compound, symmetry, case, observed, method, remark, result
diamond cubic Si, #227, "point defect Cu_Si, charge-state-specific ground-state geometry", "Si (Fd-3m): defect level above the valence band 0.41 eV (single crystal, for Cu, donor)", DFT (r2SCAN), the spin is unsure, transition level above valence band (+1/0) 0.03 eV; pressure coefficient of the transition level's height above the valence band (+1/0) -2 meV/GPa; pressure coefficient of the transition level's depth below the conduction band (+1/0) -15 meV/GPa
SiH3(NiPr2)/(2×2)-O/Ir(111) with a quarter monolayer of fcc-site O, -, "adsorbed as the whole molecule, 0.98 per square nanometre", -, vdW-DF2, "not checked against measurements; at best metastable, as a reacted form is lower in r2SCAN+rVV10", adsorption energy (negative if bound) -0.68 eV
BH2* on Mo(321), -, -, -, optB88-vdW//rev-vdW-DF2, the same calculation in rev-vdW-DF2 missed its lab check, formation energy (against BH3(g) and H2(g)) -2.54 eV
splitting of chemisorbed CH2NH into adsorbed CHNH and a hydrogen adatom on Si-terminated C54-type TiSi2(111), -, -, -, RPBE//rev-vdW-DF2, not checked against measurements, reaction energy (each species adsorbed separately) 0.18 eV
"Y-doped layered hexagonal GaN (33.3% of cation sites, layers held flat)", -, "in-plane cell vectors of the wurtzite phase's (0001) plane scaled by +1% biaxial strain, one special quasi-random Ga32Y16N48 cell", -, DFT-PBEsol, not checked against measurements, energy relative to the wurtzite film 268.1 meV per formula unit
a-Si3N4 with 4.3 NH2/nm² and 4.3 NH/nm², -, "reaction N-H* + MoO2Cl2 → N-MoO2Cl* + HCl at a full inhibitor layer of dichlorodimethylsilane (bound by SiMe2Cl2 + H* → SiC2H6Cl* + HCl; 2.6 per nm²), less one molecule per cell,, surface cell area 1.16 nm²", -, rev-vdW-DF2//r2SCAN+rVV10, not checked against measurements; its edge-sharing tetrahedra may be unusually reactive; one patch of a glass that a learned potential made; the slab has a lower form, reaction energy (from the separated reactants to the separated products) 0.28 eV
the reaction Al(acac)(CH3)2* → Al(acac)(CH3)* + CH3* on Al/Rh-terminated RhAl(110), -, acac: acetylacetonate, -, rev-vdW-DF2, the saddle has no imaginary mode on a rigid slab; an earlier saddle may be higher, Al-C distance in the transition state (breaking bond) 2.92 Å; net Bader charge on the adsorbate in the transition state -1.01 e; zero-point correction to the forward barrier -0.02 eV
adatom of S on free-standing monolayer WS2 (2H) under 2% biaxial compression, -, -, -, dielectric-dependent range-separated hybrid r2SCAN, such values missed their lab check, transition level above valence band (0/-1) 2.90 eV; transition level below conduction band (0/-1) 0.22 eV; transition level relative to the vacuum level (0/-1) -3.46 eV